DFT results

[B2GP-PLYP-D3(BJ)//ωB97X-D3(BJ)] polar dissociation of an isolated CF2I molecule to CFI⁺ and F⁻ by electron impact (remark: not checked against measurements): thermochemical threshold at 0 K = 10.00 eV
[ωB97M-V//ωB97X-D3(BJ)] ionizing electron–Os(OH)2 collision producing Os(OH) + OH⁺ + 2e in the gas phase (remark: not checked against measurements; a ground state's spin is unsure): thermochemical threshold at 0 K = 17.32 eV
[r2SCAN-D4//ωB97X-D3(BJ)] the gas-phase dissociative ionization e⁻ + TaF5(OMe2) → TaF4(OMe2) + F⁺ + 2 e⁻ (remark: not checked against measurements): thermochemical threshold at 0 K = 23.94 eV
[B2GP-PLYP-D3(BJ)//ωB97X-D3(BJ)] dissociative electron attachment to gas-phase B(GeH3)Cl2 yielding Cl⁻ and B(GeH3)Cl (remark: not checked against measurements): thermochemical threshold at 0 K = 1.52 eV
[B2GP-PLYP-D3(BJ)//ωB97X-D3(BJ)] gas-phase dissociative ionization e⁻ + Al(OMe) → Al + OCH3⁺ (rearranged) + 2 e⁻ (remark: not checked against measurements): thermochemical threshold at 0 K = 12.22 eV
[B2GP-PLYP-D3(BJ)//ωB97X-D3(BJ)] polar dissociation of an isolated TiFCl3 molecule to TiFCl2⁺ and Cl⁻ by electron impact (remark: not checked against measurements): thermochemical threshold at 0 K = 9.46 eV
[CCSD(T)//ωB97X-D3(BJ)] electron-impact cracking of GaH2(OH2) gas to GaH(OH2)⁺ + H + 2e⁻ (remark: not checked against measurements): thermochemical threshold at 0 K = 9.18 eV
[r2SCAN-D4//ωB97X-D3(BJ)] gas-phase dissociative electron attachment e⁻ + CuCp(OH) → Cu(OH) + Cp⁻ (remark: not checked against measurements; the double hybrid and the other functionals disagree): thermochemical threshold at 0 K = 0.80 eV
[PBE0-D3(BJ)//ωB97X-D3(BJ)] gas-phase dissociative electron attachment e⁻ + InMe(AsH3) → InMe⁻ + AsH3 (remark: not checked against measurements): thermochemical threshold at 0 K = -0.07 eV
[B2GP-PLYP-D3(BJ)//ωB97X-D3(BJ)] the gas-phase ion-pair formation e⁻ + GeMe(NH2) → GeMe⁺ + NH2⁻ + e⁻ (remark: not checked against measurements): thermochemical threshold at 0 K = 10.08 eV
[B2GP-PLYP-D3(BJ)//ωB97X-D3(BJ)] dissociative attachment of a free electron to SbS2 (gas phase, products SbS⁻ and S) (remark: not checked against measurements): thermochemical threshold at 0 K = 0.73 eV
[ωB97M-V//ωB97X-D3(BJ)] gas-phase ion-pair formation e⁻ + Cu(acac)(CNMe) → Cu(acac)⁺ + CNMe⁻ (as loosely held pieces) + e⁻, CNMe: methyl isocyanide, acac: acetylacetonato (remark: not checked against measurements; the double hybrid and the other functionals disagree): thermochemical threshold at 0 K = 9.63 eV